DFT results

| compound | symmetry | case | theory | result |
|---|---|---|---|---|
| alpha-aluminum oxide | R-3c | pair made of a C atom occupying an Al lattice site and a La atom occupying an Al lattice site, q = 0, S = 1/2, approximately C1 symmetry | HSE06 | total spin population on the Al atoms 0.03 electrons; total spin population on the C atoms 0.69 electrons; total spin population on the La atoms 0.00 electrons; total spin population on the O atoms 0.28 electrons |
| wurtzite AlN | P63mc | B on Al's site next to interstitial N, charge +2, spin 1/2, about Cs symmetry | PBEsol on HSE06 geometries | total spin population on the Al atoms 0.11 electrons; total spin population on the B atoms -0.01 electrons; total spin population on the N atoms 0.90 electrons |